{"formula": "RuIrCuAl(110) surface", "sg": "P4mm, No. 99", "case": "4.0 Å slab", "xc": "DFT (PBEsol)", "work function [eV]": 4.97}
{"formula": "BaMgCu2", "sg": "R-3m", "case": "(11-20) surface, 9.0 Å film", "xc": "r2SCAN+SOC", "work function [eV]": 2.90}
{"formula": "Pd₂NiAu(10-10) surface", "sg": "R-3m, No. 166", "case": "4.0 Å slab", "xc": "hybrid DFT (HSE06)", "work function [eV]": 4.92}
{"formula": "Ti₄TaRu₃Cu₂(11-20) surface", "sg": "R3m, No. 160", "case": "6.5 Å slab", "xc": "DFT (r2SCAN)", "work function [eV]": 4.38}
{"formula": "ScRhCoIn(110) surface", "sg": "F-43m, No. 216", "case": "11.0 Å slab", "xc": "DFT-LDA", "work function [eV]": 4.47}
{"formula": "CaAs", "sg": "P-62m", "case": "(10-10) surface, 11.3 Å film", "xc": "DFT (r2SCAN)", "work function [eV]": 3.21}
{"formula": "MnGa₃(100) surface", "sg": "P4₂/mnm, No. 136", "case": "15.4 Å slab", "xc": "DFT (PBEsol)", "work function [eV]": 4.16}
{"formula": "ScAg₈Zn₂(110) surface", "sg": "C2/m, No. 12", "case": "7.9 Å slab", "xc": "DFT (r2SCAN)", "work function [eV]": 4.30}
{"formula": "PtGeSb", "sg": "P21/c", "case": "(010) surface, 9.7 Å film", "xc": "SG4", "work function [eV]": 4.60}
{"formula": "Hf₄VN₄(100) surface", "sg": "I4/m, No. 87", "case": "6.9 Å slab", "xc": "DFT (PBEsol)", "work function [eV]": 2.63}
{"formula": "ZrCuGa(100) surface", "sg": "Pnma, No. 62", "case": "12.9 Å slab", "xc": "DFT (r2SCAN)", "work function [eV]": 4.65}
{"formula": "IrSn4", "case": "(100) film, about 13 Å thick", "xc": "DFT (PBEsol)", "work function [eV]": 4.24}
{"formula": "La2PAs", "sg": "R-3m", "case": "(11-20) surface, 6.4 Å film", "xc": "r2SCAN+rVV10", "work function [eV]": 3.43}
{"formula": "filled beta-Mn-type Mo₃Pt₂N(001) surface", "case": "6.8 Å slab", "xc": "DFT (PBEsol)", "work function [eV]": 4.70}
{"formula": "Ta₄Mo(001) surface", "sg": "I4/mmm, No. 139", "case": "8.2 Å slab", "xc": "rMS-RPBEl", "work function [eV]": 3.77}
{"formula": "NiCu4Al2", "sg": "R3m", "case": "(11-20) surface, 6.6 Å film", "xc": "DFT (r2SCAN)", "work function [eV]": 4.41}
{"formula": "NbRh", "case": "slab cut parallel to the (101) plane, thickness: approx. 11 Å", "xc": "DFT (PBEsol)", "work function [eV]": 4.35}
{"formula": "Rb₂Pt₃S₄(110) surface", "sg": "Fmmm, No. 69", "case": "11.0 Å slab", "xc": "optPBE-vdW", "work function [eV]": 4.34}
{"formula": "TiNbVIr(110) surface", "sg": "F-43m, No. 216", "case": "10.9 Å slab", "xc": "DFT (r2SCAN)", "work function [eV]": 4.44}
{"formula": "RhPt₄Al₅(110) surface", "sg": "P4/m, No. 83", "case": "9.5 Å slab", "xc": "hybrid DFT (HSE06)", "work function [eV]": 4.51}
{"formula": "ZrNb₂Mo₂(001) surface", "sg": "Cmcm, No. 63", "case": "4.7 Å slab", "xc": "DFT (r2SCAN)", "work function [eV]": 4.31}
{"formula": "MnAu₆Ag₂(001) surface", "sg": "C2/m, No. 12", "case": "16.4 Å slab", "xc": "hybrid DFT (HSE06)", "work function [eV]": 4.06}
{"formula": "SrCa4Au2", "sg": "P21/m", "case": "(100) surface, 7.6 Å film", "xc": "DFT (PBEsol)", "work function [eV]": 3.04}
{"formula": "Co₄PdNi(11-20) surface", "sg": "P-6m2, No. 187", "case": "3.8 Å slab", "xc": "hybrid DFT (HSE06)", "work function [eV]": 4.42}